Relaxed structures from a DFT study of the ligand transfer F* + SiCl2(CH3)2 → Cl* + SiFCl(CH3)2, which hands Cl to a top Ga atom (originally bonded to 5 F) on GaF3(01-12) at its fivefold site

They can include metastable forms and reference structures, such as a clean host or a free molecule. Learned potentials proposed many of the starting structures, and made any amorphous part.

A slab (C2Cl2F144Ga48H6Si), relaxed in r2SCAN+rVV10 with the first 56 atoms held:
203
Lattice="14.2072 0 0 0.9766 14.1736 0 0 0 27.5" pbc="T T F"
F 6.819 0.623 6
F 13.922 0.623 6
F 3.511 4.167 6.001
F 10.614 4.166 6
F 7.306 7.71 6
F 14.411 7.71 6
F 3.999 11.253 6
F 11.103 11.253 6
F 2.131 0.551 7.268
F 9.235 0.551 7.268
F 4.355 1.89 7.332
F 11.459 1.89 7.331
F 5.927 4.095 7.269
F 13.031 4.095 7.268
F 1.047 5.433 7.332
F 8.151 5.433 7.331
F 2.62 7.638 7.269
F 9.723 7.638 7.268
F 4.843 8.977 7.332
F 11.947 8.977 7.331
F 6.415 11.182 7.269
F 13.519 11.181 7.269
F 1.536 12.52 7.332
F 8.639 12.52 7.331
Ga 0.254 0.226 7.605
Ga 7.357 0.226 7.605
Ga 4.05 3.77 7.606
Ga 11.153 3.77 7.605
Ga 0.742 7.313 7.606
Ga 7.846 7.313 7.605
Ga 4.538 10.857 7.605
Ga 11.642 10.857 7.605
Ga 3.792 0.278 8.02
Ga 10.896 0.278 8.02
Ga 0.484 3.821 8.02
Ga 7.588 3.821 8.02
Ga 4.28 7.365 8.02
Ga 11.384 7.365 8.02
Ga 0.973 10.908 8.02
Ga 8.076 10.908 8.02
F 7.137 2.047 8.249
F 14.241 2.047 8.249
F 2.252 3.317 8.225
F 9.355 3.317 8.225
F 3.829 5.591 8.25
F 10.933 5.591 8.249
F 6.048 6.86 8.226
F 13.151 6.86 8.225
F 7.626 9.134 8.249
F 14.729 9.134 8.25
F 2.74 10.403 8.225
F 9.844 10.403 8.225
F 4.318 12.678 8.249
F 11.421 12.678 8.249
F 6.536 13.947 8.225
F 13.639 13.947 8.225
F 4.571 3.448 9.467
F 11.675 3.442 9.463
F 1.266 6.986 9.464
F 8.365 6.989 9.464
F 5.065 10.533 9.464
F 12.144 10.553 9.49
F 1.757 14.078 9.463
F 8.855 14.078 9.467
F 3.42 0.88 9.71
F 10.519 0.872 9.712
F 7.214 4.421 9.711
F 14.325 4.414 9.716
F 3.908 7.966 9.711
F 11.007 7.962 9.708
F 7.714 11.512 9.712
F 14.815 11.513 9.708
F 12.873 0.883 10.85
F 5.769 0.889 10.859
F 1.017 2.242 10.883
F 8.116 2.244 10.875
F 2.462 4.428 10.868
F 9.563 4.428 10.859
F 4.811 5.787 10.874
F 11.912 5.778 10.862
F 6.257 7.973 10.86
F 13.363 7.965 10.856
F 1.518 9.322 10.863
F 8.605 9.33 10.873
F 2.958 11.518 10.853
F 10.063 11.524 10.908
F 5.301 12.876 10.872
F 12.402 12.866 10.908
Ga 0.468 0.464 11.213
Ga 7.572 0.467 11.218
Ga 4.266 4.011 11.217
Ga 11.369 4.006 11.214
Ga 0.96 7.553 11.214
Ga 8.062 7.554 11.215
Ga 4.758 11.098 11.215
Ga 11.866 11.089 11.276
Ga 4.027 0.474 11.479
Ga 11.13 0.469 11.477
Ga 0.72 4.014 11.495
Ga 7.822 4.017 11.48
Ga 11.618 7.55 11.471
Ga 4.514 7.56 11.479
Ga 1.216 11.097 11.473
Ga 8.314 11.105 11.48
F 2.219 0.053 11.827
F 9.318 0.057 11.834
F 3.735 2.302 11.843
F 10.835 2.3 11.834
F 6.013 3.597 11.83
F 13.115 3.593 11.83
F 0.426 5.846 11.84
F 7.526 5.845 11.839
F 2.708 7.137 11.829
F 9.806 7.128 11.82
F 4.225 9.389 11.84
F 11.316 9.366 11.839
F 13.629 10.65 11.814
F 6.503 10.685 11.826
F 0.921 12.926 11.836
F 8.01 12.935 11.841
F 0.097 1.103 12.98
F 7.198 1.111 12.986
F 10.996 4.638 12.985
F 3.901 4.651 12.987
F 0.596 8.191 12.985
F 7.688 8.189 12.985
F 4.4 11.738 12.986
F 11.562 11.672 13.063
F 4.567 0.132 13.236
F 11.683 0.162 13.228
F 8.357 3.677 13.239
F 5.05 7.218 13.238
F 12.155 7.169 13.217
F 1.783 10.746 13.217
F 8.827 10.755 13.236
F 1.25 3.69 13.256
F 2.48 1.025 14.45
F 9.576 1.05 14.45
F 13.379 4.572 14.44
F 10.064 8.102 14.432
F 12.446 9.472 14.392
F 13.912 11.668 14.395
F 2.057 13.07 14.448
F 4.858 2.439 14.482
F 11.966 2.446 14.499
F 6.272 4.568 14.46
F 1.541 5.986 14.49
F 8.65 5.981 14.481
F 2.965 8.11 14.462
F 5.347 9.523 14.475
F 6.765 11.651 14.49
F 9.129 13.078 14.477
Ga 0.676 0.685 14.662
Ga 7.777 0.701 14.67
Ga 4.47 4.237 14.674
Ga 11.575 4.244 14.674
Ga 1.161 7.791 14.677
Ga 8.264 7.781 14.672
Ga 4.96 11.321 14.676
Ga 12.133 11.272 14.811
Ga 4.277 0.675 15.093
Ga 11.379 0.677 15.078
Ga 0.957 4.231 15.143
Ga 8.075 4.219 15.096
Ga 4.768 7.76 15.094
Ga 11.871 7.765 15.057
Ga 1.464 11.312 15.065
Ga 8.575 11.302 15.088
F 10.396 10.844 15.338
F 6.133 0.247 15.375
F 13.242 0.233 15.371
F 0.513 2.357 15.419
F 7.616 2.371 15.441
F 2.825 3.78 15.362
F 9.931 3.788 15.374
F 4.309 5.91 15.436
F 11.419 5.914 15.432
F 6.621 7.323 15.369
F 13.723 7.341 15.366
F 8.107 9.447 15.446
F 1.004 9.469 15.433
F 3.317 10.866 15.365
F 4.798 12.997 15.434
F 11.867 13.035 15.378
F 12.709 10.878 16.649
F 3.919 1.23 16.704
F 11.036 1.208 16.707
F 7.725 4.779 16.708
F 4.423 8.324 16.704
F 11.494 8.29 16.681
F 1.172 11.904 16.684
F 8.264 11.86 16.716
Cl 0.533 4.842 17.149
H 10.111 11.264 18.184
H 12.397 13.492 18.225
Si 12.546 11.051 18.323
H 14.083 12.941 18.322
H 10.609 9.577 18.425
C 10.813 10.609 18.708
C 13.071 12.767 18.688
Cl 13.868 9.672 19.018
H 10.64 10.72 19.781
H 13.056 12.933 19.768

A slab (C2Cl2F144Ga48H6Si), relaxed in r2SCAN+rVV10 with the first 56 atoms held:
203
Lattice="14.2072 0 0 0.9766 14.1736 0 0 0 27.5" pbc="T T F"
F 6.819 0.623 6
F 13.922 0.623 6
F 3.511 4.167 6.001
F 10.614 4.166 6
F 7.306 7.71 6
F 14.411 7.71 6
F 3.999 11.253 6
F 11.103 11.253 6
F 2.131 0.551 7.268
F 9.235 0.551 7.268
F 4.355 1.89 7.332
F 11.459 1.89 7.331
F 5.927 4.095 7.269
F 13.031 4.095 7.268
F 1.047 5.433 7.332
F 8.151 5.433 7.331
F 2.62 7.638 7.269
F 9.723 7.638 7.268
F 4.843 8.977 7.332
F 11.947 8.977 7.331
F 6.415 11.182 7.269
F 13.519 11.181 7.269
F 1.536 12.52 7.332
F 8.639 12.52 7.331
Ga 0.254 0.226 7.605
Ga 7.357 0.226 7.605
Ga 4.05 3.77 7.606
Ga 11.153 3.77 7.605
Ga 0.742 7.313 7.606
Ga 7.846 7.313 7.605
Ga 4.538 10.857 7.605
Ga 11.642 10.857 7.605
Ga 3.792 0.278 8.02
Ga 10.896 0.278 8.02
Ga 0.484 3.821 8.02
Ga 7.588 3.821 8.02
Ga 4.28 7.365 8.02
Ga 11.384 7.365 8.02
Ga 0.973 10.908 8.02
Ga 8.076 10.908 8.02
F 7.137 2.047 8.249
F 14.241 2.047 8.249
F 2.252 3.317 8.225
F 9.355 3.317 8.225
F 3.829 5.591 8.25
F 10.933 5.591 8.249
F 6.048 6.86 8.226
F 13.151 6.86 8.225
F 7.626 9.134 8.249
F 14.729 9.134 8.25
F 2.74 10.403 8.225
F 9.844 10.403 8.225
F 4.318 12.678 8.249
F 11.421 12.678 8.249
F 6.536 13.947 8.225
F 13.639 13.947 8.225
F 4.572 3.446 9.466
F 11.675 3.443 9.462
F 1.268 6.985 9.461
F 8.366 6.99 9.465
F 5.065 10.533 9.463
F 12.144 10.553 9.489
F 1.756 14.077 9.464
F 8.855 14.079 9.466
F 3.42 0.88 9.71
F 10.522 0.871 9.712
F 7.214 4.423 9.71
F 14.326 4.414 9.716
F 3.909 7.966 9.711
F 11.007 7.961 9.708
F 7.713 11.513 9.711
F 14.815 11.512 9.709
F 5.768 0.889 10.858
F 12.874 0.883 10.853
F 1.017 2.241 10.883
F 8.116 2.245 10.874
F 2.462 4.427 10.867
F 9.564 4.431 10.858
F 4.811 5.787 10.873
F 11.913 5.78 10.863
F 6.258 7.973 10.861
F 13.363 7.965 10.854
F 1.517 9.322 10.863
F 8.605 9.33 10.872
F 2.957 11.516 10.853
F 10.063 11.525 10.906
F 5.301 12.874 10.872
F 12.403 12.866 10.908
Ga 0.469 0.463 11.215
Ga 7.573 0.468 11.218
Ga 4.266 4.01 11.216
Ga 11.369 4.008 11.214
Ga 0.96 7.552 11.211
Ga 8.064 7.555 11.216
Ga 4.757 11.097 11.214
Ga 11.866 11.091 11.275
Ga 4.027 0.473 11.479
Ga 11.13 0.471 11.48
Ga 0.721 4.013 11.494
Ga 7.823 4.018 11.479
Ga 4.516 7.559 11.479
Ga 11.619 7.552 11.473
Ga 1.215 11.095 11.474
Ga 8.314 11.106 11.479
F 2.22 0.051 11.826
F 9.318 0.057 11.832
F 3.736 2.301 11.842
F 10.832 2.303 11.83
F 6.014 3.598 11.828
F 13.116 3.595 11.829
F 0.428 5.845 11.839
F 7.527 5.846 11.839
F 2.708 7.137 11.827
F 9.807 7.133 11.827
F 4.226 9.388 11.841
F 11.317 9.368 11.839
F 13.628 10.65 11.815
F 6.503 10.683 11.824
F 0.923 12.924 11.839
F 8.01 12.935 11.84
F 0.103 1.097 12.983
F 7.196 1.112 12.984
F 10.999 4.645 12.983
F 3.903 4.651 12.985
F 0.592 8.19 12.98
F 7.694 8.191 12.988
F 4.395 11.736 12.985
F 11.558 11.674 13.063
F 4.565 0.13 13.236
F 11.682 0.161 13.228
F 8.359 3.677 13.237
F 5.056 7.216 13.236
F 12.15 7.178 13.222
F 1.778 10.746 13.221
F 8.83 10.755 13.233
F 1.252 3.686 13.254
F 9.574 1.053 14.44
F 13.386 4.576 14.442
F 2.969 8.108 14.445
F 12.435 9.478 14.404
F 13.909 11.669 14.401
F 2.478 1.018 14.455
F 4.86 2.436 14.476
F 11.973 2.449 14.459
F 6.275 4.567 14.46
F 1.55 5.979 14.482
F 8.647 5.985 14.472
F 10.066 8.102 14.475
F 5.35 9.521 14.482
F 6.761 11.653 14.466
F 2.052 13.065 14.476
F 9.127 13.08 14.473
Ga 0.673 0.684 14.67
Ga 7.779 0.705 14.67
Ga 4.474 4.234 14.671
Ga 11.581 4.239 14.669
Ga 1.168 7.782 14.664
Ga 8.26 7.782 14.677
Ga 4.959 11.321 14.674
Ga 12.125 11.286 14.813
Ga 4.278 0.673 15.093
Ga 11.38 0.688 15.084
Ga 0.962 4.227 15.14
Ga 8.08 4.221 15.095
Ga 4.766 7.758 15.092
Ga 11.878 7.766 15.068
Ga 1.459 11.304 15.07
Ga 8.567 11.308 15.083
F 10.387 10.854 15.344
F 6.135 0.25 15.373
F 13.239 0.234 15.373
F 0.513 2.358 15.421
F 7.617 2.375 15.44
F 2.829 3.774 15.359
F 9.935 3.793 15.367
F 4.309 5.907 15.434
F 11.43 5.913 15.43
F 6.618 7.324 15.377
F 13.732 7.334 15.363
F 1.007 9.451 15.434
F 8.099 9.451 15.444
F 3.319 10.862 15.361
F 4.803 12.995 15.436
F 11.858 13.051 15.375
F 12.702 10.885 16.643
F 3.925 1.231 16.704
F 11.044 1.295 16.683
F 7.734 4.792 16.703
F 4.401 8.313 16.702
F 11.552 8.288 16.71
F 1.169 11.836 16.709
F 8.227 11.863 16.705
Cl 0.549 4.848 17.147
H 10.116 11.456 18.156
Si 12.531 11.04 18.316
H 10.478 9.734 18.383
H 13.524 8.852 18.608
H 14.766 10.132 18.608
C 10.761 10.746 18.676
Cl 13.018 12.979 18.674
C 13.77 9.858 18.958
H 10.586 10.862 19.748
H 13.773 9.855 20.049
